DFT results

When Sr-substituted SrTiO3 perovskite (1 Sr replacing Ti, 1 O vacancy, 8-f.u. cell) (lowest arrangement found, stress-free, space group P1, pseudocubic axes a ≤ b ≤ c) is calculated with r2SCAN+rVV10 (remark: this method missed its lab check; the cell is polar, so this may be a frozen ferroelectric's response; omits the quantum motion that keeps real SrTiO3 non-polar), the soft-mode fraction of the ionic dielectric tensor component ε_ion,cc is 0.11.
We ran r2SCAN+rVV10 on rutile TiO2 with 2 B for Ti and 1 O vacancy in 8 formula units (lowest arrangement found, stress-free, space group P1, the ideal rutile cell's axes a ≤ b) (remark: this method missed its lab check; the rutile cell is probably only metastable; the cell is polar, so this may be a frozen ferroelectric's response; undoped rutile TiO2 comes out much too soft) and found that its soft-mode fraction of the ionic dielectric tensor component ε_ion,cc is 0.18.
When anatase TiO2 with 1 Al for Ti and 1 Cl for O in 16 formula units (lowest arrangement found, stress-free, space group P1, the ideal anatase cell's axes a ≤ b) is calculated with LDA (remark: the same calculation in r2SCAN+rVV10 missed its lab check; the cell is polar, so this may be a frozen ferroelectric's response), the soft-mode fraction of the ionic dielectric tensor component ε_ion,cc is 0.20.